Relaxed structures from a DFT study of an adlayer of atomic Ni on Al-terminated Ni2Al3(10-11)

They can include metastable forms and reference structures, such as a clean host or a free molecule. Learned potentials proposed many of the starting structures, and made any amorphous part.

A slab (Al60Ni48, net moment 0.2 μB), relaxed in rev-vdW-DF2 with the first 50 atoms held:
108
Lattice="11.7163 0 0 -5.5533 10.3166 0 0 0 25" pbc="T T F"
Al 5.361 1.13 6
Al 1.908 3.193 6
Al -1.546 5.256 6
Al 6.716 7.32 6
Al 3.262 9.383 6
Al 2.685 0.572 6.107
Al 8.154 1.882 6.054
Al -0.769 2.635 6.107
Al 4.7 3.946 6.054
Al 7.493 4.698 6.107
Al 1.246 6.009 6.054
Al 4.039 6.762 6.107
Al -2.208 8.072 6.054
Al 0.585 8.825 6.107
Al 6.055 10.136 6.054
Ni 9.837 0.777 7.418
Ni 6.383 2.841 7.418
Ni 2.929 4.904 7.418
Ni -0.524 6.967 7.418
Ni -3.978 9.031 7.418
Ni 7.162 0.221 7.528
Ni 3.708 2.284 7.528
Ni 0.254 4.348 7.528
Ni -3.2 6.411 7.528
Ni 5.063 8.474 7.528
Al 2.598 0.427 8.839
Al -0.856 2.49 8.839
Al 7.407 4.553 8.839
Al 3.953 6.617 8.839
Al 0.499 8.68 8.839
Al 5.391 1.179 8.892
Al 8.184 1.932 8.946
Al 1.937 3.243 8.892
Al 4.73 3.995 8.946
Al -1.517 5.306 8.892
Al 1.276 6.059 8.946
Al 6.746 7.369 8.892
Al -2.178 8.122 8.946
Al 3.292 9.433 8.892
Al 6.085 10.185 8.946
Ni 7.074 0.074 10.257
Ni 3.62 2.138 10.257
Ni 0.166 4.201 10.257
Ni -3.287 6.264 10.257
Ni 4.975 8.328 10.257
Ni 0.945 1.582 10.366
Ni 9.207 3.645 10.366
Ni 5.753 5.708 10.366
Ni 2.299 7.771 10.366
Ni -1.155 9.835 10.366
Al 8.103 1.797 11.646
Al 2.627 0.49 11.737
Al 4.646 3.848 11.677
Al -1.483 5.363 11.73
Al 1.188 5.909 11.669
Al 3.994 6.672 11.737
Al -2.268 7.974 11.669
Al 0.541 8.751 11.743
Al 5.995 10.042 11.677
Al 5.421 1.227 11.774
Al -0.817 2.56 11.753
Al 1.963 3.283 11.767
Al 7.45 4.62 11.753
Al 6.769 7.412 11.767
Al 3.32 9.481 11.774
Ni 0.841 1.434 13.108
Ni 9.117 3.493 13.108
Ni 2.974 4.99 13.137
Ni 5.673 5.547 13.108
Ni -0.463 7.071 13.139
Ni 2.209 7.618 13.079
Ni -3.924 9.111 13.137
Ni -1.247 9.682 13.079
Ni 9.898 0.875 13.171
Ni 6.441 2.941 13.171
Al -1.534 5.277 14.376
Al 5.317 1.098 14.493
Al 8.044 1.698 14.459
Al 1.907 3.204 14.471
Al 6.726 7.324 14.471
Al 3.255 9.329 14.493
Al 2.621 0.482 14.609
Al 4.664 3.897 14.608
Al 1.218 5.983 14.613
Al 3.991 6.662 14.609
Al -2.217 8.035 14.613
Al 6.029 10.08 14.608
Al 0.513 8.703 14.705
Al -0.997 2.589 14.78
Al 7.561 4.476 14.78
Ni 9.789 0.58 15.949
Ni 0.913 1.58 15.89
Ni 3.617 2.197 15.918
Ni 6.233 2.704 15.949
Ni 2.909 4.883 15.884
Ni 5.767 5.679 15.89
Ni -0.633 6.786 15.921
Ni 2.3 7.699 15.937
Ni 5.028 8.353 15.918
Ni -3.987 9.003 15.884
Ni -1.219 9.801 15.937
Ni 7.13 0.168 15.968
Ni 0.317 4.26 15.988
Ni -3.307 6.425 15.988
Ni -2.008 4.484 16.515
Ni 8.49 2.444 16.622
Ni -0.917 2.472 17.159
Ni 7.42 4.49 17.159

A slab (Al60Ni50, net moment 1.8 μB), relaxed in rev-vdW-DF2 with the first 50 atoms held:
110
Lattice="11.7163 0 0 -5.5533 10.3166 0 0 0 25" pbc="T T F"
Al 5.361 1.13 6
Al 1.908 3.193 6
Al -1.546 5.256 6
Al 6.716 7.32 6
Al 3.262 9.383 6
Al 2.685 0.572 6.107
Al 8.154 1.882 6.054
Al -0.769 2.635 6.107
Al 4.7 3.946 6.054
Al 7.493 4.698 6.107
Al 1.246 6.009 6.054
Al 4.039 6.762 6.107
Al -2.208 8.072 6.054
Al 0.585 8.825 6.107
Al 6.055 10.136 6.054
Ni 9.837 0.777 7.418
Ni 6.383 2.841 7.418
Ni 2.929 4.904 7.418
Ni -0.524 6.967 7.418
Ni -3.978 9.031 7.418
Ni 7.162 0.221 7.528
Ni 3.708 2.284 7.528
Ni 0.254 4.348 7.528
Ni -3.2 6.411 7.528
Ni 5.063 8.474 7.528
Al 2.598 0.427 8.839
Al -0.856 2.49 8.839
Al 7.407 4.553 8.839
Al 3.953 6.617 8.839
Al 0.499 8.68 8.839
Al 5.391 1.179 8.892
Al 8.184 1.932 8.946
Al 1.937 3.243 8.892
Al 4.73 3.995 8.946
Al -1.517 5.306 8.892
Al 1.276 6.059 8.946
Al 6.746 7.369 8.892
Al -2.178 8.122 8.946
Al 3.292 9.433 8.892
Al 6.085 10.185 8.946
Ni 7.074 0.074 10.257
Ni 3.62 2.138 10.257
Ni 0.166 4.201 10.257
Ni -3.287 6.264 10.257
Ni 4.975 8.328 10.257
Ni 0.945 1.582 10.366
Ni 9.207 3.645 10.366
Ni 5.753 5.708 10.366
Ni 2.299 7.771 10.366
Ni -1.155 9.835 10.366
Al 8.111 1.799 11.657
Al 1.966 3.296 11.736
Al 4.636 3.839 11.652
Al 7.452 4.606 11.725
Al 1.177 5.916 11.667
Al 3.995 6.686 11.727
Al -2.269 7.973 11.694
Al 0.506 8.719 11.728
Al 6.008 10.048 11.662
Al 2.634 0.49 11.763
Al 5.42 1.209 11.755
Al -0.805 2.563 11.756
Al -1.495 5.346 11.804
Al 6.78 7.424 11.753
Al 3.319 9.492 11.776
Ni 0.857 1.432 13.12
Ni 6.413 2.928 13.108
Ni 9.147 3.5 13.137
Ni 3.006 4.996 13.119
Ni 5.65 5.545 13.05
Ni 2.228 7.635 13.061
Ni -1.278 9.675 13.145
Ni 9.91 0.887 13.17
Ni -0.496 7.039 13.193
Ni -3.921 9.125 13.208
Al 5.351 1.158 14.442
Al 1.977 3.181 14.393
Al 6.631 7.29 14.426
Al 8.06 1.765 14.482
Al 1.274 5.958 14.537
Al 0.576 8.767 14.54
Al 3.254 9.372 14.513
Al 5.944 10.015 14.519
Al 4.688 3.906 14.614
Al 7.41 4.62 14.555
Al -1.549 5.254 14.606
Al 3.963 6.643 14.671
Al -2.246 8.007 14.685
Al 2.496 0.487 14.793
Al -0.689 2.481 14.782
Ni 7.08 0.147 15.901
Ni 6.405 2.804 15.855
Ni 9.019 3.471 15.875
Ni 2.88 4.75 15.907
Ni 5.735 5.656 15.92
Ni -0.367 6.984 15.926
Ni 2.239 7.724 15.905
Ni -1.024 9.841 15.937
Ni 9.65 0.787 15.957
Ni 3.808 2.151 16.004
Ni 0.356 4.414 16.039
Ni 8.269 6.303 16.003
Ni 4.974 8.428 15.967
Ni -4.201 8.765 16.007
Ni 1.493 2.346 16.518
Ni 0.164 0.439 16.699
Ni 2.558 0.195 17.118
Ni -0.839 2.641 17.141
Ni -1.593 5.257 17.086
Ni -2.192 8.059 17.103

A slab (Al60Ni50), relaxed in rev-vdW-DF2 with the first 50 atoms held:
110
Lattice="11.7163 0 0 -5.5533 10.3166 0 0 0 25" pbc="T T F"
Al 5.361 1.13 6
Al 1.908 3.193 6
Al -1.546 5.256 6
Al 6.716 7.32 6
Al 3.262 9.383 6
Al 2.685 0.572 6.107
Al 8.154 1.882 6.054
Al -0.769 2.635 6.107
Al 4.7 3.946 6.054
Al 7.493 4.698 6.107
Al 1.246 6.009 6.054
Al 4.039 6.762 6.107
Al -2.208 8.072 6.054
Al 0.585 8.825 6.107
Al 6.055 10.136 6.054
Ni 9.837 0.777 7.418
Ni 6.383 2.841 7.418
Ni 2.929 4.904 7.418
Ni -0.524 6.967 7.418
Ni -3.978 9.031 7.418
Ni 7.162 0.221 7.528
Ni 3.708 2.284 7.528
Ni 0.254 4.348 7.528
Ni -3.2 6.411 7.528
Ni 5.063 8.474 7.528
Al 2.598 0.427 8.839
Al -0.856 2.49 8.839
Al 7.407 4.553 8.839
Al 3.953 6.617 8.839
Al 0.499 8.68 8.839
Al 5.391 1.179 8.892
Al 8.184 1.932 8.946
Al 1.937 3.243 8.892
Al 4.73 3.995 8.946
Al -1.517 5.306 8.892
Al 1.276 6.059 8.946
Al 6.746 7.369 8.892
Al -2.178 8.122 8.946
Al 3.292 9.433 8.892
Al 6.085 10.185 8.946
Ni 7.074 0.074 10.257
Ni 3.62 2.138 10.257
Ni 0.166 4.201 10.257
Ni -3.287 6.264 10.257
Ni 4.975 8.328 10.257
Ni 0.945 1.582 10.366
Ni 9.207 3.645 10.366
Ni 5.753 5.708 10.366
Ni 2.299 7.771 10.366
Ni -1.155 9.835 10.366
Al 2.643 0.495 11.742
Al 5.406 1.242 11.742
Al 8.086 1.779 11.676
Al -0.797 2.564 11.744
Al 1.978 3.297 11.743
Al 4.635 3.849 11.697
Al 7.413 4.589 11.717
Al 1.199 5.927 11.654
Al -2.259 7.989 11.665
Al 3.337 9.486 11.721
Al 6.005 10.039 11.652
Al -1.491 5.371 11.764
Al 3.991 6.671 11.76
Al 6.775 7.406 11.764
Al 0.555 8.784 11.784
Ni 9.895 0.883 13.124
Ni 0.86 1.415 13.095
Ni 9.128 3.487 13.055
Ni 2.217 7.629 13.094
Ni -3.925 9.134 13.143
Ni -1.261 9.696 13.119
Ni 6.42 2.903 13.188
Ni 2.993 4.976 13.213
Ni 5.629 5.533 13.156
Ni -0.459 7.105 13.166
Al 5.581 0.969 14.383
Al 1.696 3.22 14.391
Al 6.733 7.331 14.449
Al 3.282 9.408 14.366
Al 7.5 4.662 14.491
Al -1.558 5.234 14.457
Al 1.113 5.894 14.466
Al -2.297 7.987 14.542
Al 5.998 10.035 14.523
Al 8.204 1.855 14.649
Al 2.72 0.561 14.697
Al -0.897 2.505 14.719
Al 4.615 3.756 14.73
Al 3.9 6.717 14.727
Al 0.832 8.509 15.004
Ni -1.07 9.576 15.841
Ni 9.8 0.546 15.931
Ni 9.14 3.699 15.938
Ni 2.692 4.84 15.908
Ni 5.875 5.662 15.91
Ni -3.282 6.319 15.902
Ni -0.726 6.862 15.924
Ni -4.02 9.04 15.889
Ni 0.786 1.36 15.961
Ni 6.594 3.004 15.965
Ni 0.166 4.304 15.964
Ni 5.187 8.342 16.002
Ni 7.099 0.308 16.066
Ni 2.793 2.571 16.327
Ni 4.832 1.541 16.502
Ni 2.874 8.629 16.506
Ni 1.52 6.729 16.635
Ni 2.768 0.382 17.102
Ni 4.608 3.989 17.079
Ni 3.917 6.486 17.078

A slab (Al60Ni50, net moment 1.2 μB), relaxed in rev-vdW-DF2 with the first 50 atoms held:
110
Lattice="11.7163 0 0 -5.5533 10.3166 0 0 0 25" pbc="T T F"
Al 5.361 1.13 6
Al 1.908 3.193 6
Al -1.546 5.256 6
Al 6.716 7.32 6
Al 3.262 9.383 6
Al 2.685 0.572 6.107
Al 8.154 1.882 6.054
Al -0.769 2.635 6.107
Al 4.7 3.946 6.054
Al 7.493 4.698 6.107
Al 1.246 6.009 6.054
Al 4.039 6.762 6.107
Al -2.208 8.072 6.054
Al 0.585 8.825 6.107
Al 6.055 10.136 6.054
Ni 9.837 0.777 7.418
Ni 6.383 2.841 7.418
Ni 2.929 4.904 7.418
Ni -0.524 6.967 7.418
Ni -3.978 9.031 7.418
Ni 7.162 0.221 7.528
Ni 3.708 2.284 7.528
Ni 0.254 4.348 7.528
Ni -3.2 6.411 7.528
Ni 5.063 8.474 7.528
Al 2.598 0.427 8.839
Al -0.856 2.49 8.839
Al 7.407 4.553 8.839
Al 3.953 6.617 8.839
Al 0.499 8.68 8.839
Al 5.391 1.179 8.892
Al 8.184 1.932 8.946
Al 1.937 3.243 8.892
Al 4.73 3.995 8.946
Al -1.517 5.306 8.892
Al 1.276 6.059 8.946
Al 6.746 7.369 8.892
Al -2.178 8.122 8.946
Al 3.292 9.433 8.892
Al 6.085 10.185 8.946
Ni 7.074 0.074 10.257
Ni 3.62 2.138 10.257
Ni 0.166 4.201 10.257
Ni -3.287 6.264 10.257
Ni 4.975 8.328 10.257
Ni 0.945 1.582 10.366
Ni 9.207 3.645 10.366
Ni 5.753 5.708 10.366
Ni 2.299 7.771 10.366
Ni -1.155 9.835 10.366
Al 1.198 5.923 11.648
Al 2.642 0.503 11.733
Al 5.418 1.243 11.744
Al 8.088 1.769 11.687
Al -0.816 2.54 11.741
Al 1.978 3.301 11.733
Al 4.642 3.847 11.696
Al 7.42 4.592 11.717
Al 3.993 6.663 11.745
Al -2.277 7.991 11.656
Al 0.539 8.745 11.727
Al 5.994 10.047 11.657
Al -1.504 5.344 11.772
Al 6.771 7.42 11.755
Al 3.323 9.462 11.798
Ni 0.876 1.428 13.101
Ni 9.114 3.477 13.07
Ni 5.65 5.542 13.143
Ni -0.508 7.071 13.098
Ni 2.236 7.622 13.123
Ni -3.898 9.148 13.14
Ni -1.244 9.712 13.097
Ni 9.867 0.853 13.161
Ni 6.424 2.93 13.186
Ni 2.998 4.975 13.201
Al 5.53 1.081 14.413
Al 1.734 3.254 14.377
Al 1.064 5.895 14.432
Al 6.819 7.325 14.43
Al 7.512 4.655 14.516
Al -1.56 5.262 14.511
Al 5.998 10.017 14.489
Al -0.902 2.55 14.628
Al -2.248 8.021 14.579
Al 0.544 8.742 14.554
Al 3.242 9.346 14.599
Al 2.705 0.612 14.706
Al 8.165 1.812 14.695
Al 4.043 6.694 14.659
Al 4.583 3.83 14.758
Ni 9.899 0.654 15.935
Ni 0.724 1.407 15.924
Ni 9.145 3.657 15.939
Ni 0.197 4.212 15.937
Ni 2.624 5.061 15.931
Ni 5.938 5.708 15.945
Ni -3.234 6.333 15.92
Ni -0.541 6.971 15.852
Ni 2.03 7.507 15.893
Ni -3.974 9.085 15.882
Ni -1.125 9.695 15.912
Ni 7.048 0.117 16.034
Ni 6.535 3.018 15.963
Ni 5.325 8.341 16.014
Ni 4.611 1.73 16.425
Ni 2.577 2.789 16.467
Ni 3.338 9.037 17.035
Ni 2.664 0.522 17.117
Ni 4.529 4.139 17.079
Ni 3.981 6.627 17.07

A slab (Al60Ni50, net moment 2.7 μB), relaxed in rev-vdW-DF2 with the first 50 atoms held:
110
Lattice="11.7163 0 0 -5.5533 10.3166 0 0 0 25" pbc="T T F"
Al 5.361 1.13 6
Al 1.908 3.193 6
Al -1.546 5.256 6
Al 6.716 7.32 6
Al 3.262 9.383 6
Al 2.685 0.572 6.107
Al 8.154 1.882 6.054
Al -0.769 2.635 6.107
Al 4.7 3.946 6.054
Al 7.493 4.698 6.107
Al 1.246 6.009 6.054
Al 4.039 6.762 6.107
Al -2.208 8.072 6.054
Al 0.585 8.825 6.107
Al 6.055 10.136 6.054
Ni 9.837 0.777 7.418
Ni 6.383 2.841 7.418
Ni 2.929 4.904 7.418
Ni -0.524 6.967 7.418
Ni -3.978 9.031 7.418
Ni 7.162 0.221 7.528
Ni 3.708 2.284 7.528
Ni 0.254 4.348 7.528
Ni -3.2 6.411 7.528
Ni 5.063 8.474 7.528
Al 2.598 0.427 8.839
Al -0.856 2.49 8.839
Al 7.407 4.553 8.839
Al 3.953 6.617 8.839
Al 0.499 8.68 8.839
Al 5.391 1.179 8.892
Al 8.184 1.932 8.946
Al 1.937 3.243 8.892
Al 4.73 3.995 8.946
Al -1.517 5.306 8.892
Al 1.276 6.059 8.946
Al 6.746 7.369 8.892
Al -2.178 8.122 8.946
Al 3.292 9.433 8.892
Al 6.085 10.185 8.946
Ni 7.074 0.074 10.257
Ni 3.62 2.138 10.257
Ni 0.166 4.201 10.257
Ni -3.287 6.264 10.257
Ni 4.975 8.328 10.257
Ni 0.945 1.582 10.366
Ni 9.207 3.645 10.366
Ni 5.753 5.708 10.366
Ni 2.299 7.771 10.366
Ni -1.155 9.835 10.366
Al 2.627 0.473 11.743
Al 8.107 1.786 11.655
Al -0.822 2.521 11.728
Al 4.622 3.841 11.651
Al 7.447 4.616 11.716
Al 1.179 5.922 11.678
Al 3.989 6.683 11.72
Al 6.781 7.431 11.732
Al -2.263 7.975 11.696
Al 0.53 8.741 11.747
Al 5.997 10.039 11.699
Al 5.413 1.218 11.761
Al 1.954 3.287 11.754
Al -1.481 5.355 11.782
Al 3.319 9.485 11.788
Ni 5.656 5.531 13.039
Ni 0.866 1.422 13.149
Ni 6.408 2.949 13.099
Ni 9.131 3.515 13.075
Ni 2.985 4.999 13.116
Ni 2.223 7.635 13.096
Ni -1.251 9.681 13.142
Ni 9.905 0.855 13.207
Ni -0.475 7.07 13.18
Ni -3.928 9.117 13.208
Al 1.978 3.262 14.441
Al 6.714 7.238 14.372
Al 5.363 1.192 14.465
Al 8.02 1.841 14.471
Al -1.544 5.28 14.53
Al 2.641 0.475 14.639
Al -0.77 2.603 14.582
Al 4.686 3.914 14.634
Al 7.433 4.593 14.597
Al 1.23 5.972 14.613
Al 3.99 6.633 14.583
Al 3.31 9.378 14.558
Al -2.234 8.056 14.694
Al 0.582 8.728 14.653
Al 6.022 10.103 14.696
Ni 9.612 0.993 15.867
Ni 6.38 2.823 15.896
Ni 9.17 3.552 15.879
Ni 2.923 4.896 15.904
Ni 5.761 5.684 15.909
Ni -0.52 6.916 15.948
Ni 7.14 0.156 15.96
Ni 1.095 1.835 16.028
Ni 3.652 2.176 15.966
Ni 0.222 4.266 15.965
Ni -3.277 6.28 15.966
Ni 2.361 7.714 15.964
Ni 5.052 8.191 16.005
Ni -0.994 9.935 15.983
Ni -4.262 8.618 16.062
Ni 2.414 0.126 16.983
Ni 5.952 10.308 17.036
Ni -2.204 8.217 17.11
Ni -0.829 2.396 17.182
Ni 3.526 9.497 17.166

A slab (Al60Ni55), relaxed in rev-vdW-DF2 with the first 50 atoms held:
115
Lattice="11.7163 0 0 -5.5533 10.3166 0 0 0 25" pbc="T T F"
Al 5.361 1.13 6
Al 1.908 3.193 6
Al -1.546 5.256 6
Al 6.716 7.32 6
Al 3.262 9.383 6
Al 2.685 0.572 6.107
Al 8.154 1.882 6.054
Al -0.769 2.635 6.107
Al 4.7 3.946 6.054
Al 7.493 4.698 6.107
Al 1.246 6.009 6.054
Al 4.039 6.762 6.107
Al -2.208 8.072 6.054
Al 0.585 8.825 6.107
Al 6.055 10.136 6.054
Ni 9.837 0.777 7.418
Ni 6.383 2.841 7.418
Ni 2.929 4.904 7.418
Ni -0.524 6.967 7.418
Ni -3.978 9.031 7.418
Ni 7.162 0.221 7.528
Ni 3.708 2.284 7.528
Ni 0.254 4.348 7.528
Ni -3.2 6.411 7.528
Ni 5.063 8.474 7.528
Al 2.598 0.427 8.839
Al -0.856 2.49 8.839
Al 7.407 4.553 8.839
Al 3.953 6.617 8.839
Al 0.499 8.68 8.839
Al 5.391 1.179 8.892
Al 8.184 1.932 8.946
Al 1.937 3.243 8.892
Al 4.73 3.995 8.946
Al -1.517 5.306 8.892
Al 1.276 6.059 8.946
Al 6.746 7.369 8.892
Al -2.178 8.122 8.946
Al 3.292 9.433 8.892
Al 6.085 10.185 8.946
Ni 7.074 0.074 10.257
Ni 3.62 2.138 10.257
Ni 0.166 4.201 10.257
Ni -3.287 6.264 10.257
Ni 4.975 8.328 10.257
Ni 0.945 1.582 10.366
Ni 9.207 3.645 10.366
Ni 5.753 5.708 10.366
Ni 2.299 7.771 10.366
Ni -1.155 9.835 10.366
Al 5.429 1.243 11.72
Al 8.102 1.795 11.665
Al 1.971 3.299 11.74
Al 4.648 3.858 11.665
Al -1.479 5.365 11.736
Al 1.191 5.923 11.661
Al 6.78 7.431 11.736
Al -2.262 7.982 11.704
Al 3.326 9.489 11.74
Al 6.006 10.046 11.661
Al 2.648 0.5 11.773
Al -0.812 2.569 11.759
Al 7.457 4.638 11.765
Al 4.002 6.692 11.759
Al 0.539 8.759 11.773
Ni 0.837 1.419 13.109
Ni 9.109 3.476 13.112
Ni 5.651 5.542 13.112
Ni 2.207 7.6 13.109
Ni 9.898 0.884 13.18
Ni 6.456 2.963 13.178
Ni 2.994 5.008 13.18
Ni -0.47 7.074 13.2
Ni -3.91 9.13 13.2
Ni -1.25 9.674 13.161
Al 5.375 1.153 14.328
Al 1.886 3.15 14.38
Al -1.61 5.24 14.358
Al 6.731 7.256 14.358
Al 3.235 9.344 14.38
Al 1.182 5.878 14.515
Al 5.97 10.017 14.515
Al 8.127 1.8 14.56
Al 4.641 3.882 14.561
Al -2.19 8.102 14.713
Al 2.487 0.502 14.764
Al -0.838 2.505 14.763
Al 7.411 4.562 14.781
Al 3.957 6.639 14.763
Al 0.618 8.618 14.764
Ni 7.052 0.234 16.015
Ni 3.771 2.193 16.015
Ni 6.236 2.594 15.969
Ni 0.262 4.317 16.049
Ni -3.219 6.38 16.023
Ni 5.032 8.467 16.05
Ni -0.99 10.11 15.962
Ni 9.602 0.429 16.075
Ni 2.735 4.532 16.075
Ni -0.742 6.58 16.07
Ni -4.216 8.655 16.071
Ni 1.424 2.271 16.506
Ni -2.087 4.323 16.45
Ni 6.151 6.401 16.451
Ni 2.679 8.52 16.506
Ni 0.174 0.285 16.734
Ni 1.524 6.478 16.734
Ni 8.427 2.334 16.825
Ni 4.969 4.4 16.825
Ni 2.52 0.212 17.084
Ni -0.914 2.35 17.058
Ni 7.34 4.442 17.102
Ni 3.857 6.499 17.058
Ni -2.062 8.315 17.09
Ni 0.347 8.509 17.084

A slab (Al60Ni55, net moment 1 μB), relaxed in rev-vdW-DF2 with the first 50 atoms held:
115
Lattice="11.7163 0 0 -5.5533 10.3166 0 0 0 25" pbc="T T F"
Al 5.361 1.13 6
Al 1.908 3.193 6
Al -1.546 5.256 6
Al 6.716 7.32 6
Al 3.262 9.383 6
Al 2.685 0.572 6.107
Al 8.154 1.882 6.054
Al -0.769 2.635 6.107
Al 4.7 3.946 6.054
Al 7.493 4.698 6.107
Al 1.246 6.009 6.054
Al 4.039 6.762 6.107
Al -2.208 8.072 6.054
Al 0.585 8.825 6.107
Al 6.055 10.136 6.054
Ni 9.837 0.777 7.418
Ni 6.383 2.841 7.418
Ni 2.929 4.904 7.418
Ni -0.524 6.967 7.418
Ni -3.978 9.031 7.418
Ni 7.162 0.221 7.528
Ni 3.708 2.284 7.528
Ni 0.254 4.348 7.528
Ni -3.2 6.411 7.528
Ni 5.063 8.474 7.528
Al 2.598 0.427 8.839
Al -0.856 2.49 8.839
Al 7.407 4.553 8.839
Al 3.953 6.617 8.839
Al 0.499 8.68 8.839
Al 5.391 1.179 8.892
Al 8.184 1.932 8.946
Al 1.937 3.243 8.892
Al 4.73 3.995 8.946
Al -1.517 5.306 8.892
Al 1.276 6.059 8.946
Al 6.746 7.369 8.892
Al -2.178 8.122 8.946
Al 3.292 9.433 8.892
Al 6.085 10.185 8.946
Ni 7.074 0.074 10.257
Ni 3.62 2.138 10.257
Ni 0.166 4.201 10.257
Ni -3.287 6.264 10.257
Ni 4.975 8.328 10.257
Ni 0.945 1.582 10.366
Ni 9.207 3.645 10.366
Ni 5.753 5.708 10.366
Ni 2.299 7.771 10.366
Ni -1.155 9.835 10.366
Al 5.427 1.236 11.738
Al 8.102 1.794 11.652
Al 1.975 3.31 11.715
Al 4.647 3.857 11.696
Al -1.484 5.362 11.736
Al 1.198 5.922 11.657
Al 6.787 7.434 11.715
Al -2.261 7.988 11.656
Al 3.324 9.491 11.738
Al 6.002 10.046 11.696
Al 2.643 0.513 11.773
Al -0.804 2.561 11.766
Al 7.444 4.633 11.766
Al 4.007 6.697 11.773
Al 0.546 8.758 11.757
Ni 9.105 3.474 13.1
Ni 2.19 7.606 13.11
Ni -1.249 9.66 13.11
Ni 9.904 0.872 13.19
Ni 0.844 1.42 13.155
Ni 6.435 2.944 13.19
Ni 3.004 5.018 13.185
Ni 5.659 5.543 13.155
Ni -0.462 7.071 13.17
Ni -3.913 9.15 13.185
Al 1.958 3.187 14.315
Al 6.687 7.361 14.315
Al 5.3 1.109 14.374
Al -1.57 5.216 14.38
Al 3.273 9.319 14.373
Al 8.055 1.716 14.484
Al 1.152 5.901 14.524
Al -2.258 7.938 14.524
Al 4.733 3.953 14.697
Al 6.046 10.168 14.697
Al 2.699 0.351 14.78
Al -0.972 2.558 14.76
Al 7.522 4.483 14.76
Al 3.838 6.67 14.779
Al 0.505 8.691 14.765
Ni 1.118 1.883 15.985
Ni 3.597 2.27 16.011
Ni 0.281 4.253 16.012
Ni 2.744 4.608 15.996
Ni 5.937 6.003 15.985
Ni -3.296 6.39 16.012
Ni 5.103 8.37 16.011
Ni -4.151 8.728 15.996
Ni 7.143 0.189 16.051
Ni 9.606 0.371 16.102
Ni 6.135 2.444 16.103
Ni -0.751 6.587 16.094
Ni 4.793 0.248 16.5
Ni -2.08 4.364 16.513
Ni 2.755 8.463 16.499
Ni 8.433 2.348 16.682
Ni 1.524 6.476 16.755
Ni -1.927 8.539 16.754
Ni 0.048 0.065 17.069
Ni 2.466 0.279 17.116
Ni -0.95 2.288 17.076
Ni 4.843 4.2 17.069
Ni 7.273 4.374 17.075
Ni 3.885 6.43 17.115
Ni 0.421 8.55 17.059

A slab (Al60Ni55), relaxed in rev-vdW-DF2 with the first 50 atoms held:
115
Lattice="11.7163 0 0 -5.5533 10.3166 0 0 0 25" pbc="T T F"
Al 5.361 1.13 6
Al 1.908 3.193 6
Al -1.546 5.256 6
Al 6.716 7.32 6
Al 3.262 9.383 6
Al 2.685 0.572 6.107
Al 8.154 1.882 6.054
Al -0.769 2.635 6.107
Al 4.7 3.946 6.054
Al 7.493 4.698 6.107
Al 1.246 6.009 6.054
Al 4.039 6.762 6.107
Al -2.208 8.072 6.054
Al 0.585 8.825 6.107
Al 6.055 10.136 6.054
Ni 9.837 0.777 7.418
Ni 6.383 2.841 7.418
Ni 2.929 4.904 7.418
Ni -0.524 6.967 7.418
Ni -3.978 9.031 7.418
Ni 7.162 0.221 7.528
Ni 3.708 2.284 7.528
Ni 0.254 4.348 7.528
Ni -3.2 6.411 7.528
Ni 5.063 8.474 7.528
Al 2.598 0.427 8.839
Al -0.856 2.49 8.839
Al 7.407 4.553 8.839
Al 3.953 6.617 8.839
Al 0.499 8.68 8.839
Al 5.391 1.179 8.892
Al 8.184 1.932 8.946
Al 1.937 3.243 8.892
Al 4.73 3.995 8.946
Al -1.517 5.306 8.892
Al 1.276 6.059 8.946
Al 6.746 7.369 8.892
Al -2.178 8.122 8.946
Al 3.292 9.433 8.892
Al 6.085 10.185 8.946
Ni 7.074 0.074 10.257
Ni 3.62 2.138 10.257
Ni 0.166 4.201 10.257
Ni -3.287 6.264 10.257
Ni 4.975 8.328 10.257
Ni 0.945 1.582 10.366
Ni 9.207 3.645 10.366
Ni 5.753 5.708 10.366
Ni 2.299 7.771 10.366
Ni -1.155 9.835 10.366
Al 5.426 1.238 11.739
Al 8.102 1.794 11.669
Al 1.972 3.3 11.739
Al 4.647 3.857 11.668
Al -1.482 5.365 11.739
Al 1.193 5.92 11.67
Al 6.78 7.427 11.74
Al -2.261 7.984 11.67
Al 3.327 9.491 11.739
Al 6.002 10.047 11.668
Al 2.644 0.504 11.765
Al -0.809 2.568 11.766
Al 7.453 4.632 11.766
Al 3.999 6.694 11.765
Al 0.545 8.758 11.766
Ni 0.845 1.415 13.117
Ni 9.108 3.48 13.116
Ni 5.654 5.542 13.117
Ni 2.2 7.607 13.115
Ni -1.253 9.669 13.115
Ni 9.903 0.886 13.192
Ni 6.449 2.95 13.192
Ni 2.995 5.013 13.192
Ni -0.459 7.076 13.193
Ni -3.913 9.14 13.192
Al 5.339 1.089 14.369
Al 1.884 3.154 14.367
Al -1.57 5.217 14.37
Al 6.693 7.28 14.367
Al 3.237 9.344 14.369
Al 8.107 1.803 14.555
Al 4.654 3.871 14.56
Al 1.204 5.935 14.56
Al -2.253 8 14.56
Al 6.011 10.059 14.56
Al 2.612 0.449 14.764
Al -0.846 2.509 14.77
Al 7.419 4.57 14.771
Al 3.965 6.639 14.764
Al 0.511 8.701 14.77
Ni 7.156 0.211 16.049
Ni 9.633 0.434 16.05
Ni 3.702 2.271 16.042
Ni 6.178 2.498 16.049
Ni 0.246 4.338 16.042
Ni -3.205 6.4 16.043
Ni -0.728 6.626 16.049
Ni 5.054 8.463 16.042
Ni 2.723 4.558 16.052
Ni -4.185 8.685 16.052
Ni 4.808 0.202 16.458
Ni 1.354 2.268 16.454
Ni -2.099 4.332 16.46
Ni 6.164 6.394 16.455
Ni 2.707 8.456 16.457
Ni 0.159 0.267 16.812
Ni 8.421 2.329 16.807
Ni 4.968 4.394 16.812
Ni 1.513 6.452 16.818
Ni -1.944 8.517 16.817
Ni 2.515 0.289 17.061
Ni -0.937 2.353 17.07
Ni 7.325 4.417 17.07
Ni 3.871 6.478 17.061
Ni 0.415 8.54 17.069
